According to MACE-MPA-0 (machine-learned potential), CoAuSi2 (Pmn21) has a formation enthalpy of -0.14 eV per atom.
According to PBE+U, Rb3Co2F9 (P63/mmc) has an atomic volume of 16.9 A^3/atom.
According to PBE+D3(BJ), Bi2Sb2Se3Te3 (Cm) has a shortest Bi nearest-neighbour distance of 2.861 angstrom and a longest Bi bond length in the first coordination shell of 3.249 angstrom.
At the PBE+D3(BJ) level, a 2D slab of Sb2SSeTe (+3% equibiaxial in-plane strain) shows a calculated E_g (direct) of 1.071 eV.
At the GW (G0W0@PBE) level, InAlPAs (Pmm2) (+1.2% (001) biaxial strain) shows a calculated E_g (direct) of 1.452 eV.
According to PET-MAD-S 1.6 (machine-learned potential), Sc3Al2N5 (I4/mmm) has a formation enthalpy of -1.78 eV per atom.
According to PET-OMat-S (machine-learned potential), TiPtSi (F-43m) has an atomic volume of 17.1 A^3/atom.
According to PET-OMat-S (machine-learned potential), MgHgZn2 (Fm-3m) (remark: without LO-TO splitting) has a highest Γ-point phonon frequency of 181 cm^-1.